Calculated properties

1. Fr2NaAlCl6 (Fm-3m), (110) surface, 7.3 Å film: HSE06 hybrid DFT electron affinity 2.27 eV